Computed values

Task: estimate the rev-vdW-DF2//r2SCAN+rVV10 result for O2 adsorbed on a free monolayer of MoSe2 (coverage 0.66 per nm², intact) (remark: not checked against measurements; at best metastable, as a reacted form is lower in r2SCAN+rVV10).
Answer: adsorption energy (negative if bound) -0.09 eV

Q: What does HSE06-D3//r2SCAN+rVV10 give for AlMeCl2 adsorbed on bare monoclinic HfO2(-111) (not dissociated, surface concentration 0.76E14 cm-2) (remark: not checked against measurements; counts from the monomer, though the vapour can be largely dimers)?
A: The adsorption energy (negative if bound) is -3.60 eV.

Q: What does ωB97M-V//r2SCAN+rVV10 give for Sn(NMe2)4 adsorbed on bare wurtzite ZnO(10-10) (coverage 0.75 per nm², intact) (remark: not checked against measurements)?
A: The adsorption energy (negative if bound) is -3.59 eV.

Q: What does r2SCAN+rVV10 give for SiMe3Cl adsorbed on bare tetragonal W2N(001), of the β-Mo2N type (not dissociated, surface concentration 0.68E14 cm-2) (remark: this method missed its lab check; the surface is metastable, as it has a lower form; at best metastable, as a reacted form is lower in r2SCAN+rVV10)?
A: The adsorption energy (negative if bound) is -1.00 eV.

Q: What does RPBE//rev-vdW-DF2 give for Rh(acac)(CO)2 adsorbed on Rh(211) precovered with 1.7 acac per nm² (1.78 nm² cell, acac: acetylacetonate) (remark: the same calculation in rev-vdW-DF2 missed its lab check on clean surfaces)?
A: The adsorption energy (negative if bound) is -0.99 eV.

Task: estimate the RPBE//rev-vdW-DF2 result for SiH4 adsorbed on Ru/Si-terminated CsCl-type RuSi(110) precovered with 2.1 tmm per nm² (0.97 nm² cell, tmm: trimethylenemethane) (remark: the same calculation in rev-vdW-DF2 missed its lab check on clean surfaces; it may split as it lands).
Answer: adsorption energy (negative if bound) -0.91 eV

Task: estimate the r2SCAN+rVV10//rev-vdW-DF2 result for atomic I adsorbed on Ni/Si-terminated NiSi(111) precovered with 1.9 acac per nm² (1.54 nm² cell, acac: acetylacetonate) (remark: the same calculation in rev-vdW-DF2 missed its lab check on clean surfaces).
Answer: adsorption energy (negative if bound) -2.92 eV

Task: estimate the rev-vdW-DF2 result for Ru(EtCp)2 adsorbed on Ru(0001) precovered with 7.5 CO per nm² (supercell area of 1.59 nm²) (remark: this method missed its lab check on clean surfaces).
Answer: adsorption energy (negative if bound) -1.91 eV and change in adsorption energy from the clean surface (positive if weaker) -0.46 eV

Task: estimate the r2SCAN+rVV10//rev-vdW-DF2 result for O2 adsorbed on Ir(211) precovered with 1.6 acac per nm² (1.82 nm² cell, acac: acetylacetonate) (remark: the same calculation in rev-vdW-DF2 missed its lab check on clean surfaces; an adsorbed state may be short-lived; only a state on top of the layer, and a chemisorbed one may have been missed; the layer has a lower arrangement that the search missed; the search may have missed a lower arrangement of the layer).
Answer: adsorption energy (negative if bound) -0.08 eV

Task: estimate the RPBE//rev-vdW-DF2 result for Si3H8 adsorbed on Si-terminated tetragonal MoSi2(112) precovered with 4.0 PF3 per nm² (1.24 nm² cell) (remark: the same calculation in rev-vdW-DF2 missed its lab check on clean surfaces; the surface itself rearranges; the layer rearranges into a lower form than its reference; an adsorbed state may be short-lived; the layer has a lower arrangement that the search missed; the search may have missed a lower arrangement of the layer).
Answer: adsorption energy (negative if bound) 0.27 eV and change in adsorption energy from the clean surface (positive if weaker) 0.00 eV

Q: What does HSE06-D3//r2SCAN+rVV10 give for SiMe3Cl adsorbed on fluorinated α-Al2O3(0001), with 5.1 terminal F and 5.1 bridging F per nm² (coverage 0.73 per nm², intact) (remark: not checked against measurements)?
A: The adsorption energy (negative if bound) is -0.86 eV.

Q: What does optB88-vdW//rev-vdW-DF2 give for MoI4 on Si-precovered (8.9 nm⁻²), Si-terminated Mo3Si(110) (supercell area of 1.35 nm²) (remark: the same calculation in rev-vdW-DF2 missed its lab check on clean surfaces)?
A: The adsorption energy (negative if bound) is -2.70 eV.

Task: estimate the RPBE//rev-vdW-DF2 result for CH3CH(CH3)NH2 adsorbed on the Al/Cu-terminated (101) surface of θ-CuAl2 (remark: the same calculation in rev-vdW-DF2 missed its lab check).
Answer: adsorption energy (negative if bound) -0.51 eV and formation energy (against CH4(g), NH3(g) and H2(g)) 2.05 eV

Task: estimate the rev-vdW-DF2//r2SCAN+rVV10 result for ZnEt2 adsorbed on clean GaP(110) (not dissociated, surface concentration 0.80E14 cm-2) (remark: the same calculation in r2SCAN+rVV10 missed its lab check; at best metastable, as a reacted form is lower in r2SCAN+rVV10).
Answer: adsorption energy (negative if bound) -0.78 eV

Task: estimate the HSE06-D3//r2SCAN+rVV10 result for OH/a-Si3N4 (4.3 F nm⁻², 4.3 NH nm⁻²) (not dissociated, surface concentration 0.86E14 cm-2) (remark: not checked against measurements; one small patch, and a learned potential made the glass; the surface is metastable, as it has a lower form; a bond of the surface opens).
Answer: adsorption energy (negative if bound) -2.71 eV

Task: estimate the rev-vdW-DF2 result for CF4 adsorbed on bare Al(111) (coverage 0.91 per nm², intact) (remark: the same calculation in r2SCAN+rVV10 missed its lab check).
Answer: adsorption energy (negative if bound) -0.13 eV

Task: estimate the optB88-vdW//rev-vdW-DF2 result for Co(acac)2 adsorbed on Co/Si-terminated CoSi(100) precovered with 2.6 N(CH3)2 per nm² (1.56 nm² cell, acac: acetylacetonate) (remark: the same calculation in rev-vdW-DF2 missed its lab check on clean surfaces).
Answer: adsorption energy (negative if bound) -1.50 eV and change in adsorption energy from the clean surface (positive if weaker) 1.53 eV

Task: estimate the rev-vdW-DF2//r2SCAN+rVV10 result for hexafluoroacetylacetone (enol) adsorbed on bare GaAs(110) (coverage 0.74 per nm², intact) (remark: the same calculation in r2SCAN+rVV10 missed its lab check).
Answer: adsorption energy (negative if bound) -0.66 eV

Q: What does RPBE//rev-vdW-DF2 give for SiH3CH3 on Si-precovered (11.8 nm⁻²), Si-terminated TaSi2(10-12) (supercell area of 1.53 nm²) (remark: the same calculation in rev-vdW-DF2 missed its lab check on clean surfaces)?
A: The adsorption energy (negative if bound) is 0.24 eV.

Q: What does RPBE//rev-vdW-DF2 give for CH3OH on the (321) surface of molybdenum precovered with 1.2 C6H6 species per nm² (supercell area of 1.67 nm²) (remark: the same calculation in rev-vdW-DF2 missed its lab check on clean surfaces)?
A: The adsorption energy (negative if bound) is -0.38 eV.

Task: estimate the rev-vdW-DF2//r2SCAN+rVV10 result for HBr adsorbed on bare tetragonal SrTiO3(001), SrO-ended (coverage 0.83 per nm², intact) (remark: not checked against measurements; the real surface's reconstruction is left out; at best metastable, as a reacted form is lower in r2SCAN+rVV10).
Answer: adsorption energy (negative if bound) -0.40 eV

Q: What does rev-vdW-DF2//r2SCAN+rVV10 give for C2H4 adsorbate on bixbyite Y2O3(111) bearing 3.1 bridging F per nm² from fluorination (not dissociated, surface concentration 0.52E14 cm-2) (remark: not checked against measurements)?
A: The adsorption energy (negative if bound) is -0.48 eV.

Task: estimate the ωB97M-V//r2SCAN+rVV10 result for SiMe3(NMe2) adsorbed on bare GaSb(110) (not dissociated, surface concentration 0.63E14 cm-2) (remark: the same calculation in r2SCAN+rVV10 missed its lab check).
Answer: adsorption energy (negative if bound) -1.21 eV

Task: estimate the HSE06-D3//r2SCAN+rVV10 result for XeF2 adsorbed on hydroxylated β-Ga2O3(010), with 5.8 terminal OH and 5.8 bridging OH per nm² (coverage 0.73 per nm², intact) (remark: not checked against measurements; at best metastable, as a reacted form is lower in r2SCAN+rVV10).
Answer: adsorption energy (negative if bound) -0.64 eV